DFT results

Formula; Space group; Method; Remark; Result
tin iridium oxide SnIrO₄; No. 65; r²SCAN+rVV10; -; "density 9.11 g/cm³; energy above competing phases 96 meV/atom; cohesive energy 5.12 eV/atom; states at Fermi level 0.14 per eV per atom"
copper carbide CuC; No. 164; r²SCAN+rVV10; the magnetic order is undecided; magnetic moment 0.01 μB/atom
Mn8Si; P1; DFT-r2SCAN; -; magnetic moment 0.00 μB/atom
AgSc2O2(PO4); P2/m; r²SCAN+rVV10; -; "density 4.33 g/cm³; energy above competing phases 113 meV/atom; cohesive energy 6.06 eV/atom"
LaMnFeCrN₄; No. 14; DFT-r2SCAN; -; "largest atomic moment 2.90 μB; magnetisation 0.00 T; size of the spin polarisation at Fermi level 0.00 %"
Mg-Ni compound Mg₃Ni; No. 194; the learned potential PET-OMATPES, at its own relaxed structure and not DFT's; -; "volume in a learned potential, at its own relaxed structure 18.01 Å³ per atom; formation energy in a learned potential, at its own relaxed structures -0.022 eV per atom; energy above rivals in a learned potential, at its own relaxed structures 67 meV per atom"
molybdenum manganese germanide MoMnGe; No. 62; DFT-PBEsol; -; "shear modulus 75 GPa; Young's modulus 201 GPa"
strontium yttrium oxide Sr₂Y₂O₅; No. 12; DFT-r2SCAN; -; "density 4.75 g/cm³; energy above competing phases 60 meV/atom; cohesive energy 6.31 eV/atom"
ZnFe₂GeN₄; No. 7; DFT-r2SCAN; -; formation energy -0.19 eV/atom
YCuAlP; P4/nmm; r²SCAN+rVV10; -; magnetic moment 0.00 μB/atom
calcium magnesium selenide CaMg₂Se₃; No. 139; r²SCAN+rVV10; -; "density 4.05 g/cm³; energy above competing phases 44 meV/atom; cohesive energy 4.04 eV/atom"
strontium iridium oxide Sr₃IrO₅; No. 58; DFT-r2SCAN; -; formation energy -2.36 eV/atom